Computed values

r²SCAN+rVV10 gives an individual ruthenium atom adsorbed on Mo(110) bearing a (2×1) adlayer of oxygen in threefold-coordinated hollows at half-monolayer coverage (remark: this method missed its lab check on barriers; the adatom is metastable, as it's lower once it enters or rearranges the surface; it may sink or react before it hops) an adatom migration barrier for hopping in the most favorable direction of 0.977 eV and a surface migration energy by the hopping mechanism, second easiest direction of 1.226 eV.
r²SCAN+rVV10 predicts that a single Cu adatom on one layer of pseudomorphic Rh on Ru(0001) (remark: not checked against measurements; the added element's arrangement is assumed) has an adatom migration barrier for hopping in the most favorable direction of 0.105 eV.
DFT-PBEsol gives Cu/Cu(111), single adatom (remark: the same calculation in r2SCAN+rVV10 missed its lab check on barriers) an adatom migration barrier for hopping in the most favorable direction of 0.059 eV.
DFT-PBEsol gives a single Ir adatom on Ir(111) with 25% of the surface-layer atoms replaced by Ag (remark: not checked against measurements; the added element's arrangement is assumed) an adatom migration barrier for hopping in the most favorable direction of 1.748 eV and an E_a (exchange mechanism, adatom with surface atom) of 1.305 eV.
r²SCAN+rVV10 predicts that a single Cu adatom on Ta(110) with Ge in a quarter of its top layer (remark: not checked against measurements; a lower site may have been missed; the clean slab's structure differs between functionals; the added element's arrangement is assumed) has an adatom migration barrier for hopping in the most favorable direction of 0.509 eV and an E_a (exchange mechanism, adatom with surface atom) of 0.473 eV.
DFT-PBEsol gives a single Mo adatom on W(110) with Pd in a quarter of its top layer (remark: not checked against measurements; the added element's arrangement is assumed) an adatom migration barrier for hopping in the most favorable direction of 1.317 eV and an E_a (exchange mechanism, adatom with surface atom) of 1.028 eV.
RPBE predicts that a single Mo adatom on the Co(0001) surface alloy with 25 at.% Ti in the outermost layer (remark: not checked against measurements; the added element's arrangement is assumed) has an adatom migration barrier for hopping in the most favorable direction of 1.206 eV and an E_a (exchange mechanism, adatom with surface atom) of 1.599 eV.